compound; symmetry; case; theory; lattice parameter along the a axis [Å]; lattice constant b [Å]; c-axis lattice parameter [Å]; mass density [g cm⁻³]; mean NN distance [Å]; shortest Ti–neighbor distance in the first coordination shell [Å]
TiHfSr2O6; Pmm2, #25; uniaxial [100] strain of +2.25%; DFT (PBEsol); 4.101; 7.896; 4.037; 6.321; 2.093; 1.834